{"formula": "Al2Sr2O5", "sg": "Ima2, #46", "case": "Cl_{O} center, Wyckoff 8c, x = 0.14, y = 0.05, z = 0.49", "xc": "r2SCAN with HSE06 band edges", "trap level Et − Ev (0/+1) [eV]": 4.00, "trap depth Ec − Et (0/+1) [eV]": 0.57, "trap level Et − Ev (-1/0) [eV]": 4.17, "trap depth Ec − Et (-1/0) [eV]": 0.40}